Within HSE06 on r2SCAN geometries, an In atom (bonded to 5 O and 1 H; to 6 O without the defect; 2.17 Å from the defect) at an O vacancy holding two H (charge 0; as two H on metals; the missing O was bonded to 3 In and 1 Ga; nearest metals Ga at 1.8 Å, In at 2.3 Å, In at 2.4 Å, In at 2.5 Å and In at 3.6 Å) in amorphous mixed oxide of indium, gallium and zinc in the atomic proportions 10:1:1 (remark: such values missed their lab check, which had only other elements; a learned potential made the glass; includes a lasting rearrangement of the glass) is found to have a ¹¹⁵In quadrupole coupling C_Q (eQV_zz/h) of -194 MHz.
An In atom (bonded to 6 O at 2.12 to 2.30 Å) in amorphous In-Ga-Zn oxide (In:Ga:Zn = 3:1:1) (defect-free, quenched sample 7) was studied in r²SCAN (remark: such values missed their lab check, which had only other elements; a learned potential made the glass), where its ¹¹⁵In quadrupole coupling C_Q (eQV_zz/h) equals 223 MHz and its asymmetry parameter η of the electric field gradient tensor equals 0.45.
An In atom (bonded to 4 O; to 5 O without the defect; 2.14 Å from the defect) at an O vacancy (charge 0; the missing O was bonded to 1 In and 3 Zn; nearest metals Zn at 1.5 Å, Zn at 1.5 Å, In at 2.1 Å, Zn at 2.5 Å and Zn at 3.0 Å) in amorphous In-Zn oxide (In:Zn = 1:3) was studied in LAK on r2SCAN geometries (remark: such values missed their lab check, which had only other elements; a learned potential made the glass; it may ionize in a larger cell; the sign means little, as η is near 1), where its ¹¹⁵In quadrupole coupling C_Q (eQV_zz/h) equals 161 MHz.
An In atom (bonded to 5 O at 2.10 to 2.16 Å) in amorphous mixed oxide of indium, gallium and zinc in the atomic proportions 1:1:2 (defect-free, quenched sample 7) was studied in r²SCAN (remark: such values missed their lab check, which had only other elements; a learned potential made the glass), where its ¹¹⁵In quadrupole coupling C_Q (eQV_zz/h) equals 194 MHz and its asymmetry parameter η of the electric field gradient tensor equals 0.66.